DFT results

Calculations on adsorbed CO$_{2}$ on Si(111):Cl with every surface Si site bearing one Cl (coverage 0.87 × 10¹⁴ cm⁻², molecular state) with r2SCAN+rVV10 yield a shortest non-bonded adsorbate C to surface Cl distance of 3.33 angstrom and a maximum adsorption-induced C–O bond length change of 0.001 angstrom.